- α-quartz GeO2 (P3121), Cr_i migration, path: the lowest for long-range travel along one line, charge +3: DFT-PBEsol (remark: a rival form or path lies close; the supercell may bias an open shell's anisotropy; not checked against measurements) dE_m/dε for in-plane biaxial strain, (001) plane (ε > 0 in tension) -18 meV/%, minimum strain derivative of the migration barrier over orientations, uniaxial stress along [100] (tensile strain positive) -16 meV/%, highest change in migration barrier per unit tensile strain over all orientations, uniaxial stress along [100] 1 meV/%
- rhombohedral LaAlO3 (R-3c), Ru_i migration, path: the lowest for long-range travel, charge +1: DFT-r2SCAN (remark: rough, as the host's stress is far from linear; a rival form or path lies close; the supercell may bias an open shell's anisotropy; an unconfirmed saddle; depends on the cell's size; not checked against measurements) dE_m/dε for in-plane biaxial strain, (001) plane (ε > 0 in tension) 9 meV/%, minimum strain derivative of the migration barrier over orientations, uniaxial stress along [100] (tensile strain positive) -109 meV/%, highest change in migration barrier per unit tensile strain over all orientations, uniaxial stress along [100] 131 meV/%
- tetragonal HfSiO4 (I41/amd), Mo_i migration, path: the lowest for long-range travel along one line, charge +2: DFT-HSE06 (remark: the supercell may bias an open shell's anisotropy; not checked against measurements) dE_m/dε for in-plane biaxial strain, (001) plane (ε > 0 in tension) -146 meV/%, minimum strain derivative of the migration barrier over orientations, uniaxial stress along [100] (tensile strain positive) -81 meV/%, highest change in migration barrier per unit tensile strain over all orientations, uniaxial stress along [100] -58 meV/%